| crystal | symmetry | case | functional | remark | result |
|---|---|---|---|---|---|
| TiCo₂Si | - | film, in (110) orientation,, ~8 Å thick, outermost Co replaced by Rh | SOGGA | doubtful | N(E) within ~0.2 eV of E_F 0.654 states/eV per atom; largest atomic spin magnetic moment 0.636 μB |
| (101̄0)-oriented NbV₂ surface | P6₃/mmc | film 13.1 angstroms in thickness | r2SCAN | - | specific surface energy 2.73 J m⁻² |
| Sr2TeBr2 | R-3m | sheet, 1 layer | optB88-vdW | - | ionization potential (IP) 6.04 eV |
| Ta2CoIrGe2 | Cmm2 | - | r2SCAN | - | ΔE_mix vs. P4̄3m TaCoGe and P4̄3m TaIrGe 17.97 meV/atom |
| MgAlGaSnAs₄ | I4̄ | - | PBEsol | - | harmonic average of the effective mass of holes over crystal directions 0.139 m₀; G_Hill 28.83 GPa; VRH Young's modulus 74.66 GPa; maximum zone-centre phonon frequency ω_max of the modelled cell 331.3 1/cm; ΔE_mix vs. I4̄2m MgGa₂SnAs₄ and I4̄2m MgAl₂SnAs₄ 1.174 meV/atom; Poisson's ratio from the Hill-averaged bulk and shear moduli 0.295 |
| MnIr3Al2 | P-3m1 | Ge substituting for Al, 1 in 12 | PBEsol+DMFT | - | maximum PM-phase persistent d-shell moment 3.767 μB; largest equal-time local magnetic moment of any d shell 3.897 μB |
| La₆SbTe₃S₂ | C2/m | substitutional Se on the S site (Se_S), substituted fraction x = 1/6 | MACE-MPA-0 (machine-learned potential) | - | substitution energy E_sub 0.24 eV |
| LuScV3O8 | Cm | - | PBEsol | - | E_form -2.89 eV atom⁻¹ |